DFT results

Q: What does HSE12s give for a Hf atom occupying an Al lattice site (site 2 of 2) in D022 VAl3 (on 1 of 27 sublattice sites)?
A: The DOS within ~0.4 eV of EF is 0.144 states/eV per atom.

Task: estimate the SG4 result for a Pt atom occupying a Ni lattice site in WNi4 (C2/m) (on 1 of 24 sublattice sites).
Answer: DOS within ~0.4 eV of EF 1.015 states/eV per atom

Q: What does vdW-DF-cx give for TiNiCuZn (F-43m)?
A: The DOS within ~0.4 eV of EF is 0.698 states/eV per atom.

Task: estimate the SCAN+rVV10 result for Hf2Cr3Si (P63/mmc).
Answer: DOS within ~0.4 eV of EF 0.864 states/eV per atom

Q: What does MS-PBEl give for Mn3Fe8Si5 (Pm-3m)?
A: The DOS within ~0.4 eV of EF is 0.515 states/eV per atom, the near-EF spin polarization is 97.80 % and the maximum site-projected spin moment is 2.710 μ_B.

Task: estimate the PBEsol+SOC result for NbCo5 (F-43m).
Answer: DOS within ~0.4 eV of EF 1.450 states/eV per atom, maximum site-projected spin moment 1.578 μ_B and maximum absolute site-resolved orbital moment m_orb 0.089 μ_B

Task: estimate the MS-PBEl result for La2Rh4ZnGe3 (C222).
Answer: DOS within ~0.4 eV of EF 0.589 states/eV per atom

Task: estimate the TM result for an Y atom occupying a La lattice site in LaPtBN (P4/nmm) (on 1 of 8 sublattice sites).
Answer: DOS within ~0.4 eV of EF 0.299 states/eV per atom

Task: estimate the r2SCAN result for a neutral Cu-on-Ag antisite (12-fold site) in AgCu2 (C2/m) (cell size N_atoms = 36).
Answer: DOS within ~0.4 eV of EF 0.294 states/eV per atom

Task: estimate the rVV10 result for W2Mo4C5Si (P3m1).
Answer: DOS within ~0.4 eV of EF 0.345 states/eV per atom

Task: estimate the MS1 result for NbPdGe (Pnma).
Answer: DOS within ~0.4 eV of EF 0.549 states/eV per atom

Q: What does r2SCAN+D3(BJ) give for a Ta atom occupying a Hf lattice site in HfTiTe4 (P2/m) (on 1 of 4 sublattice sites)?
A: The DOS within ~0.4 eV of EF is 0.453 states/eV per atom.

Q: What does rVV10 give for Ti2Sn3S6Se4 (P-1)?
A: The DOS within ~0.4 eV of EF is 0.251 states/eV per atom.

Task: estimate the PBEsol result for CoNi2Al3 (P4/mmm).
Answer: DOS within ~0.4 eV of EF 0.491 states/eV per atom, near-EF spin polarization 5.70 % and maximum site-projected spin moment 0.316 μ_B

Q: What does r2SCAN give for an I atom occupying a S lattice site in V2CS (R-3m) (on 1 of 7 sublattice sites)?
A: The DOS within ~0.4 eV of EF is 0.636 states/eV per atom.

Q: What does PBEsol give for La3Pt2Ge2 (Immm)?
A: The DOS within ~0.4 eV of EF is 0.855 states/eV per atom.